Within GFN1-xTB (tight binding), a free-standing 2D crystal of ordered MoS0.5Se1.5 (uniaxial strain of +2% parallel to the shortest primitive vector) is found to have a calculated band gap of 1.16 eV.